First-principles data

Within r2SCAN+rVV10, the etch step H2O2(g) → H2O (near the surface, with no covalent bond to it) + O (on the site's own Si and its neighbour Si), with the surface's Si-Si (the named bond) parted (the first reaction of H2O2 near the Si-Si chain bond of (*Si)(*SiH)2SiH) on H-covered Si(110) with one adatom bound to each topmost Si (cell area 1.25 nm²) (remark: not checked against measurements) is found to have a pre-reaction adsorption energy (negative = favorable) of -0.20 eV and a product energy relative to the separated reactants of -4.82 eV.

Within RPBE//r2SCAN+rVV10, the etch step (*Ge)SiHCl2 + H2O(g) → *GeH + SiHCl2(OH)(g) (H2O breaking the last Si-Ge back bond) on H-covered Ge(111) with one adatom bound to each topmost Ge (cell area 1.25 nm²) (remark: not checked against measurements) is found to have a pre-reaction adsorption energy (negative = favorable) of 0.05 eV, a reaction energy from separated reactants to separated products of -0.87 eV, a final-state energy relative to the separated reactants (products still adsorbed) of -0.64 eV and a desorption energy E_des of the volatile product of -0.23 eV.

Within rev-vdW-DF2//r2SCAN+rVV10, the reaction La-O-H* + ZnEt2 → La-O-ZnEt* + C2H6 (next cycle's ligand exchange; following O-H* + LaCp3 → O-La(C5H5)2* + CpH and then O-La(C5H5)2* + H2O → O-La(C5H5)(OH)* + CpH and then O-La(C5H5)(OH)* + H2O → O-La(OH)2* + CpH; the grafted La is bonded to two O and two OH of the surface) on α-cristobalite SiO2(101) at a hydroxyl coverage of 4.9 nm⁻² (one OH per silanol Si) (cell area 1.63 nm²) (remark: not checked against measurements; includes a rearrangement of the surface; other bonds change too; the starting surface has a lower form) is found to have an adsorption energy prior to reaction (negative values indicate binding) of -1.09 eV.

The etch step CF3I(g) → CF3 (on 1 O) + I (on 2 Hf), with the surface's O-Hf and Hf-O formed, and O-Hf and Hf-O parted (CF3I breaking its C-I bond) on bare monoclinic HfO2(001) (1.06 nm² cell) was studied in RPBE//r2SCAN+rVV10 (remark: not checked against measurements; the surface is metastable, as it has a lower form), where its pre-reaction adsorption energy, negative for a bound state equals 0.17 eV and its reaction energy relative to the separated reactants equals -1.43 eV.